LAK on r²SCAN geometries predicts that an O atom (bonded to 3 In and 2 Ga; to 3 In and 1 Ga without the defect; 2.82 Å from the defect) at an O vacancy (charge +2; the missing O was bonded to 3 In and 1 Ga; nearest metals In at 2.2 Å, In at 2.3 Å, Ga at 2.3 Å, In at 2.7 Å and In at 3.4 Å) in a-InGaZnO4 model prepared by cooling at 270 K/ps (remark: such values missed their lab check; a learned potential made the glass; the structure isn't a minimum in HSE06) has a ¹⁷O QCC (C_Q) of 2.99 MHz.